Computed values

Within r2SCAN, the (112) surface of Hf4MoGe3 (I4/mcm) is found to have a workfunction of 3.78 eV.
rhombohedral Ca2CoSi (#160) was studied in r2SCAN, where its volume per atom equals 26.0 Å^3/atom.
orthorhombic KBaHgS2F (#59) was studied in r2SCAN+rVV10, where its E_form equals -1.89 eV per atom.
orthorhombic Zn2InTi2TaO10 (#57) was studied in r2SCANh, where its calculated E_gap equals 3.63 eV.
Within r2SCAN+rVV10, tetragonal AlSbO4 (#109) is found to have a crystallographic density Dx of 5.80 g/cm³, a formation energy ΔEcp relative to the most competing phases of -110 meV/atom and a cohesive energy (E_coh) of 5.37 eV per atom.
Within r2SCAN, against HSE06's band edges, a H interstitial defect (H_i) in trigonal NaCuZnTe2 (#156) is found to have a position of the defect's donor level below E_CBM of 0.88 eV, an acceptor transition level relative to the valence band maximum of 0.26 eV and a depth of the deepest CTL from the closest band edge of 0.26 eV.
The (0001) surface of Na2Pt2In (P-3m1) was studied in RPBE, where its RPBE molecular adsorption energy of CO2 equals -1.05 eV.
orthorhombic Ba7RuBi2 (#36) was studied in r2SCAN+rVV10, where its E_form equals -0.52 eV per atom.
Within r2SCAN+rVV10, orthorhombic Cs3BiSe4 (#19) is found to have a crystallographic density Dx of 4.75 g/cm³, a formation energy ΔEcp relative to the most competing phases of 41 meV/atom and a cohesive energy (E_coh) of 2.97 eV per atom.
Within r2SCAN+U+rVV10, monoclinic NaNi2AlO6 (#12) is found to have a crystallographic density Dx of 3.95 g/cm³ and a formation energy ΔEcp relative to the most competing phases of 23 meV/atom.
Within r2SCAN, ZrAl8C7 (R-3m) is found to have a modulus of rigidity of 131 GPa and a tensile modulus of 315 GPa.
monoclinic RhTi2Se4 (#12) was studied in r2SCAN, where its modulus of rigidity equals 49 GPa and its tensile modulus equals 124 GPa.